Computed values

We ran r2SCAN+rVV10 on Ba3Cd2As4 (space group C2/m) and found that its formation enthalpy is -1.1 eV/atom.

When C₇H₄AgNO₅ (space group P2₁/c) is calculated with r2SCAN+rVV10, the formation enthalpy is -0.3 eV/atom.

When Zr4IrCu (space group Cmmm) is calculated with r²SCAN, the formation enthalpy is -0.4 eV/atom.

We ran r2SCAN+rVV10 on K2Tl2HgBr6 (space group C2/m) and found that its formation enthalpy is -1.2 eV/atom.

We ran r2SCAN+rVV10 on K₄AtBr₃ (space group Cmmm) and found that its formation enthalpy is -1.8 eV/atom.

We ran r²SCAN on Hf₃Co₂RhGa₃ (space group P6̄2m) and found that its formation enthalpy is -0.6 eV/atom.

When La2Ni2ZnGa3 (space group Cmmm) is calculated with r²SCAN, the formation enthalpy is -0.6 eV/atom.

We ran r²SCAN on AuAs₂ (space group Pa3̄) and found that its formation enthalpy is 0.0 eV/atom.

When Ti₃Zn₄ (space group P6₃/m) is calculated with r²SCAN, the formation enthalpy is -0.2 eV/atom.

When Sr₄LaO(BO₃)₃ (space group Cm) is calculated with r²SCAN, the formation enthalpy is -3.2 eV/atom.

When LiBaVCl₆ (space group P312) is calculated with r2SCAN+U+rVV10, the formation enthalpy is -2.1 eV/atom.

When KNaPo₅ (space group Cm) is calculated with r2SCAN+rVV10, the formation enthalpy is -0.4 eV/atom.

When Co₄Ge₅ (space group P2₁/m) is calculated with r²SCAN, the formation enthalpy is 0.0 eV/atom.

We ran r2SCAN+rVV10 on K₂Nb₃Br₉ (space group C2/m) and found that its formation enthalpy is -1.3 eV/atom.

When Na5RhO5 (space group C2/m) is calculated with r²SCAN, the formation enthalpy is -1.3 eV/atom.

When Ba₆RhPd₂Pt (space group R3) is calculated with r²SCAN, the formation enthalpy is -0.5 eV/atom.

We ran r²SCAN on Zr₃Ti₃CoAs₂ (space group P6̄2m) and found that its formation enthalpy is -0.8 eV/atom.

We ran r2SCAN+rVV10 on C13H12O6 (space group P21) and found that its formation enthalpy is -0.4 eV/atom.

When C14H8N2O4 (space group Pc) is calculated with r2SCAN+rVV10, the formation enthalpy is -0.3 eV/atom.

We ran r²SCAN on PrSbO4 (space group P21/c) and found that its formation enthalpy is -2.5 eV/atom.

When Ca3Mg2Zn7 (space group R-3m) is calculated with r²SCAN, the formation enthalpy is -0.2 eV/atom.

When HfTi₂SnC (space group P4/mmm) is calculated with r²SCAN, the formation enthalpy is -0.6 eV/atom.

When CaLaRhGa (space group Amm2) is calculated with r²SCAN, the formation enthalpy is -0.7 eV/atom.

We ran r2SCAN+rVV10 on C8H13Br2NO4 (space group P21) and found that its formation enthalpy is -0.3 eV/atom.